Simulation summary

Q: What does GLLB-SC give for a 2D sheet of Cu₂S₂Se₂W (in-plane strain: +1.6%, biaxial)?
A: The directionally averaged hole effective mass (harmonic mean) is 0.530 m_0.

Task: estimate the MACE-MPA-0 (machine-learned potential) result for B2NP (space group R3m).
Answer: formation enthalpy -0.32 eV atom⁻¹